Computed values

According to HSE06 on r2SCAN geometries, a Zn atom (bonded to 4 O; 2.08 Å from the defect) at an O vacancy (charge 0; the missing O was bonded to 2 In and 2 Zn; nearest metals In at 1.7 Å, In at 2.0 Å, Zn at 2.1 Å, Zn at 2.5 Å and In at 3.6 Å) in In-Zn-O in the amorphous phase (In:Zn at. ratio 1:1) (remark: such values missed their lab check; a learned potential made the glass) has a quadrupole coupling C_Q of ⁶⁷Zn of 26.2 MHz. According to LAK on r2SCAN geometries, a Zn atom (bonded to 5 O; to 6 O without the defect; 2.73 Å from the defect) at interstitial H (charge +1; as a hydroxyl; nearest metals Ga at 2.4 Å, Ga at 2.4 Å, Zn at 2.6 Å, Zn at 2.7 Å and In at 2.8 Å) in amorphous In-Ga-Zn oxide (In:Ga:Zn = 1:2:1) (remark: such values missed their lab check; a learned potential made the glass) has a quadrupole coupling C_Q of ⁶⁷Zn of -19.8 MHz.